Computed values

PBEsol run on thortveitite-type magnesium pyroarsenate (C2/m) finished: average Mg-site bond length (6 nearest neighbors) = 2.106 angstrom
r2SCAN run on Mg5Se2Te3 (C2/m) finished: average Mg-site bond length (6 nearest neighbors) = 2.886 angstrom
PBEsol run on monoclinic Mg2S3SeSn2 (Pm) finished: average Mg-site bond length (6 nearest neighbors) = 2.673 angstrom
r2SCAN run on Mg3SiGe2N6 (C2/m) finished: average Mg-site bond length (6 nearest neighbors) = 2.179 angstrom